Computed values

GaSnPo (#166); r2SCAN+rVV10; states at Fermi level with spin-orbit coupling: 0.04 per eV per atom
Li2UTiS4 (P2/m); DFT-r2SCAN; states at Fermi level with spin-orbit coupling: 0.09 per eV per atom
Ti2WC3 (#12); DFT-r2SCAN; states at Fermi level with spin-orbit coupling: 0.30 per eV per atom; cohesive energy with spin-orbit coupling: 7.31 eV/atom
Ti3TaPd (#12); DFT-r2SCAN; states at Fermi level with spin-orbit coupling: 0.81 per eV per atom